{"compound": "α-cristobalite SiO2(101) with a single-silanol density of 4.9 nm⁻²", "system": "band of the rock of CH3 bonded to Si (the highest in wavenumber of 3 such; 3 modes per cell) at the reacting site before the step O-SiMe3* + Al2Me6 → O-Al2Me5* + SiMe4 (earlier: SiMe3(NMe2) binds at O-H and loses NMe2 as HNMe2), 1.6 nm² surface cell", "method": "PBEsol", "remark": "such values missed their lab check in r2SCAN+rVV10", "harmonic wavenumber (intensity-weighted mean) [cm-1]": 832}